Computed values

Q: What does r²SCAN give for RbSc2F7 in Cmmm?
A: The bulk modulus is 84 GPa.

Task: estimate the r2SCAN+rVV10 result for TaIrGe in F-43m.
Answer: bulk modulus 221 GPa

Task: estimate the r²SCAN result for Cd$_{4}$Si$_{2}$O$_{7}$F$_{2}$ in P2$_{1}$/c.
Answer: bulk modulus 108 GPa

Q: What does r²SCAN give for V5Mn7Fe4 in P-43m?
A: The bulk modulus is 76 GPa.

Q: What does r²SCAN give for LiMgAlF$_{6}$ in P312?
A: The bulk modulus is 95 GPa.

Q: What does r²SCAN give for YScO$_{3}$ in Ibca?
A: The bulk modulus is 162 GPa.

Q: What does r2SCAN+U give for Fe2MoO6 in Pbcn?
A: The bulk modulus is 199 GPa.

Task: estimate the r²SCAN result for LaY$_{3}$Rh$_{3}$PtSbTe$_{3}$ in Amm2.
Answer: bulk modulus 98 GPa

Task: estimate the r²SCAN result for Li$_{2}$PdH$_{3}$ in Immm.
Answer: bulk modulus 53 GPa

Q: What does r2SCAN+U give for Ni$_{3}$MoO$_{6}$ in R3?
A: The bulk modulus is 172 GPa.

Task: estimate the r2SCAN+rVV10 result for Ti$_{2}$InO in P6$_{3}$/mmc.
Answer: bulk modulus 154 GPa

Task: estimate the r²SCAN result for Sc$_{4}$Rh$_{7}$As$_{6}$ in Im-3m.
Answer: bulk modulus 165 GPa

Task: estimate the PBEsol result for Li$_{5}$Ga$_{2}$Al$_{2}$ in P-3m1.
Answer: bulk modulus 43 GPa

Q: What does r2SCAN+U give for Cu$_{2}$Be$_{3}$O$_{4}$ in R-3m?
A: The bulk modulus is 151 GPa.

Q: What does r²SCAN give for Pd3Au2Cd in P4/nmm?
A: The bulk modulus is 153 GPa.

Task: estimate the r²SCAN result for Ba$_{3}$Pb$_{2}$Si$_{3}$O$_{11}$ in P-6.
Answer: bulk modulus 42 GPa

Task: estimate the r²SCAN result for RuTe2 in Pa-3.
Answer: bulk modulus 120 GPa

Q: What does r²SCAN give for GdAlNb2O6 in C2/m?
A: The bulk modulus is 165 GPa.

Q: What does r2SCAN+rVV10 give for TiCdAl$_{38}$Sb$_{40}$ in P-4?
A: The bulk modulus is 57 GPa.

Q: What does r2SCAN+rVV10 give for NaIrSe$_{2}$ in P-3m1?
A: The bulk modulus is 69 GPa.

Task: estimate the r²SCAN result for Y$_{3}$Cu$_{3}$O$_{8}$ in P2$_{1}$.
Answer: bulk modulus 131 GPa

Task: estimate the r2SCAN+U result for CuZnTiO$_{4}$ in Imma.
Answer: bulk modulus 173 GPa

Q: What does r²SCAN give for RhBe8Ga in R-3m?
A: The bulk modulus is 146 GPa.

Q: What does r²SCAN give for YTaN$_{2}$ in P6$_{3}$/mmc?
A: The bulk modulus is 260 GPa.

Q: What does r²SCAN give for AlSi$_{4}$C$_{4}$N in Pmc2$_{1}$?
A: The bulk modulus is 224 GPa.

Task: estimate the r2SCAN+rVV10 result for KNaAl$_{2}$Te$_{4}$ in P4/mcc.
Answer: bulk modulus 25 GPa

Task: estimate the r2SCAN+rVV10 result for Na2BaNb4O8 in P63/mmc.
Answer: bulk modulus 158 GPa

Q: What does r²SCAN give for CaTi$_{2}$SnO$_{6}$ in Pmc2$_{1}$?
A: The bulk modulus is 122 GPa.

Q: What does r²SCAN give for HfB in R-3m?
A: The bulk modulus is 179 GPa.

Q: What does r²SCAN give for Cu14GaGe in Amm2?
A: The bulk modulus is 151 GPa.

Q: What does r²SCAN give for Lu$_{2}$TlC in R-3m?
A: The bulk modulus is 81 GPa.

Q: What does PBEsol give for Cr$_{3}$BeSiB$_{4}$ in Imm2?
A: The bulk modulus is 267 GPa.